Simulation summary

* NaAcPb2Se4 (I-4m2, tetragonal): HSE06 calculated energy band gap 1.5 eV
* Cd4Sn2Se3S5 (Pm): HSE06 average distance d_avg from Se to the 3 nearest atoms 2.617 Å, average distance d_avg from S to the 3 nearest atoms 2.507 Å
* MgBeSe2 (Cm, monoclinic): r2SCANh calculated largest eigenvalue gap in the neighborhood of the Fermi level 3.900 eV, calculated electronic gap between occupied and empty levels 3.900 eV
* ordered FeSi0.75Ge1.25 (C2, monoclinic): HSE06 cell volume per atom 15 Å³ per atom